Formula & Case & Theory & Remark & Result \\
\hline
(2,4-dimethylpentadienyl)(ethylcyclopentadienyl)ruthenium adsorbed on amorphous SiO2 with 4.1 F per nm² & coverage 0.69 per nm², intact & rev-vdW-DF2//r2SCAN+rVV10 & not checked against measurements; one small patch, and a learned potential made the glass; the surface is metastable, as it has a lower form & adsorption energy (negative if bound) -0.64 eV \\
Si$_{2}$Cl$_{6}$ on am-HfO$_{2}$ with a surface OH concentration of 6.7×10¹⁴ cm⁻² & intact molecule, surface coverage 0.84 nm^-2 & RPBE-D3//r2SCAN+rVV10 & not checked against measurements; one small patch, and a learned potential made the glass; at best metastable, as a reacted form is lower in r2SCAN+rVV10 & adsorption energy (negative if bound) -1.17 eV \\
BF$_{3}$ on a Si(100)-(2×1) slab whose dimers each hold one OH and one H, with all OH on the same side of the row & intact molecule, surface coverage 0.85 nm^-2 & RPBE-D3//r2SCAN+rVV10 & not checked against measurements & adsorption energy (negative if bound) -0.59 eV \\
MoOCl$_{4}$* on CH$_{3}$-precovered Mo(110), 7.1 CH$_{3}$ nm⁻² & 1.12 nm² surface supercell & RPBE//rev-vdW-DF2 & the same calculation in rev-vdW-DF2 missed its lab check on clean surfaces; the layer rearranges into a higher form than its reference, and a lower one may exist & adsorption energy E$_{ads}$ (negative = bound) 0.04 eV \\
BMe3 adsorbed on fluorinated α-Al2O3(0001), with 15.3 bridging F per nm² & coverage 0.73 per nm², intact & r2SCAN+rVV10 & not checked against measurements & adsorption energy (negative if bound) -0.31 eV \\
HCN on F/Ru(0001) at an F precoverage of 7.9 atoms/nm² & 1.02 nm² surface supercell & RPBE//rev-vdW-DF2 & the same calculation in rev-vdW-DF2 missed its lab check on clean surfaces & adsorption energy E$_{ads}$ (negative = bound) -0.27 eV; change in E$_{ads}$ with respect to the pristine surface (positive = less strongly bound) 0.95 eV \\